Simulation summary

LaNi2B2 [C2/c, no. 15] by DFT (r2SCAN) → elastic tensor component C44 62.4 GPa, elastic tensor component C55 65.6 GPa, elastic tensor component C66 45.1 GPa, elastic tensor component C15 -1.0 GPa, elastic tensor component C25 -13.4 GPa, elastic tensor component C35 15.0 GPa
Ti2Nb6Mo [P-1, no. 2] by DFT (r2SCAN) → elastic tensor component C44 37.7 GPa, elastic tensor component C55 47.6 GPa, elastic tensor component C66 51.1 GPa, elastic tensor component C14 5.6 GPa, elastic tensor component C15 6.1 GPa, elastic tensor component C16 3.4 GPa
Ag2MgP2S6 [C2/c] by r2SCAN+rVV10 → elastic tensor component C11 114 GPa, elastic tensor component C12 49.2 GPa, elastic tensor component C13 13.7 GPa, elastic tensor component C22 118 GPa, elastic tensor component C23 13.5 GPa, elastic tensor component C33 43.3 GPa
PaBr11 [P-1] by r2SCAN+rVV10 → elastic tensor component C45 -0.2 GPa, elastic tensor component C46 0.8 GPa, elastic tensor component C56 -0.3 GPa
CoGa2Se4 [P-3m1] by r2SCAN+rVV10 → elastic tensor component C11 111 GPa, elastic tensor component C12 36.0 GPa, elastic tensor component C13 14.5 GPa, elastic tensor component C33 53.2 GPa, elastic tensor component C44 10.5 GPa, elastic tensor component C14 3.0 GPa
La6GeP2Te3 [C2/m, no. 12] by r2SCAN+rVV10 → elastic tensor component C11 147 GPa, elastic tensor component C12 21.7 GPa, elastic tensor component C13 28.2 GPa, elastic tensor component C22 113 GPa, elastic tensor component C23 61.9 GPa, elastic tensor component C33 106 GPa
NdPdZn [P-62m, no. 189] by DFT (r2SCAN) → elastic tensor component C11 118 GPa, elastic tensor component C12 64.9 GPa, elastic tensor component C13 75.4 GPa, elastic tensor component C33 119 GPa, elastic tensor component C44 34.8 GPa
NbVO4 [P2/c, no. 13] by r2SCAN+U → elastic tensor component C46 20.5 GPa
AgPdO2 [C2/m, no. 12] by DFT (r2SCAN) → elastic tensor component C44 36.8 GPa, elastic tensor component C55 26.8 GPa, elastic tensor component C66 22.4 GPa, elastic tensor component C15 14.4 GPa, elastic tensor component C25 0.9 GPa, elastic tensor component C35 -28.6 GPa
C10H14CdN4O4 [P-1, no. 2] by r2SCAN+rVV10 → elastic tensor component C11 37.8 GPa, elastic tensor component C12 12.0 GPa, elastic tensor component C13 11.6 GPa, elastic tensor component C22 20.8 GPa, elastic tensor component C23 8.1 GPa, elastic tensor component C33 20.6 GPa
Ba2ZnSi2 [C2/m] by DFT (r2SCAN) → elastic tensor component C46 -3.1 GPa
Y2Cu(SO4)2(TeO3)2 [P-1, no. 2] by DFT (r2SCAN) → elastic tensor component C24 -0.6 GPa, elastic tensor component C25 -5.7 GPa, elastic tensor component C26 -1.8 GPa, elastic tensor component C34 -0.6 GPa, elastic tensor component C35 -3.9 GPa, elastic tensor component C36 12.3 GPa
kanonaite (MnAlSiO5) by r2SCAN+U → elastic tensor component C11 178 GPa, elastic tensor component C12 84.6 GPa, elastic tensor component C13 92.5 GPa, elastic tensor component C22 224 GPa, elastic tensor component C23 90.6 GPa, elastic tensor component C33 313 GPa
La6CrO12 [R-3, no. 148] by DFT (r2SCAN) → elastic tensor component C11 196 GPa, elastic tensor component C12 107 GPa, elastic tensor component C13 87.2 GPa, elastic tensor component C33 196 GPa, elastic tensor component C44 50.7 GPa, elastic tensor component C14 -0.5 GPa
EuCoGe3 [I4mm, no. 107] by DFT (r2SCAN) → elastic tensor component C11 166 GPa, elastic tensor component C12 52.3 GPa, elastic tensor component C13 62.3 GPa, elastic tensor component C33 169 GPa, elastic tensor component C44 46.8 GPa, elastic tensor component C66 57.4 GPa
SrMg2InSn [I4mm, no. 107] by DFT (r2SCAN) → elastic tensor component C11 74.2 GPa, elastic tensor component C12 23.6 GPa, elastic tensor component C13 22.1 GPa, elastic tensor component C33 91.1 GPa, elastic tensor component C44 33.9 GPa, elastic tensor component C66 24.6 GPa
Ni2Mn3Fe(PO4)6 [P1, no. 1] by r2SCAN+U → elastic tensor component C24 -12.2 GPa, elastic tensor component C25 7.9 GPa, elastic tensor component C26 -25.0 GPa, elastic tensor component C34 -13.1 GPa, elastic tensor component C35 -14.0 GPa, elastic tensor component C36 -8.4 GPa
Ca3Au2Ge4 [C2/m, no. 12] by DFT (r2SCAN) → elastic tensor component C44 34.2 GPa, elastic tensor component C55 39.9 GPa, elastic tensor component C66 34.0 GPa, elastic tensor component C15 -17.7 GPa, elastic tensor component C25 -20.7 GPa, elastic tensor component C35 -24.6 GPa
Ag3CoF6 [P21/c, no. 14] by r2SCAN+U → elastic tensor component C46 -2.7 GPa
LaGa2Bi [P4/mmm] by r2SCAN+rVV10 → elastic tensor component C11 102 GPa, elastic tensor component C12 47.3 GPa, elastic tensor component C13 36.1 GPa, elastic tensor component C33 98.6 GPa, elastic tensor component C44 43.9 GPa, elastic tensor component C66 40.6 GPa
C12H12CoO6 [P21/c, no. 14] by r2SCAN+rVV10 → elastic tensor component C44 15.4 GPa, elastic tensor component C55 24.0 GPa, elastic tensor component C66 20.9 GPa, elastic tensor component C15 -46.6 GPa, elastic tensor component C25 -14.2 GPa, elastic tensor component C35 -12.4 GPa
La2ScAlS6 [P21/c] by DFT (r2SCAN) → elastic tensor component C46 3.4 GPa
CuAu4Ga [Cmmm] by DFT (r2SCAN) (remark: elastically unstable) → elastic tensor component C44 47.2 GPa, elastic tensor component C55 -1.4 GPa, elastic tensor component C66 47.5 GPa
YPd4Pt [C2/m, no. 12] by DFT (r2SCAN) → elastic tensor component C44 55.0 GPa, elastic tensor component C55 44.6 GPa, elastic tensor component C66 54.8 GPa, elastic tensor component C15 22.5 GPa, elastic tensor component C25 -23.4 GPa, elastic tensor component C35 2.0 GPa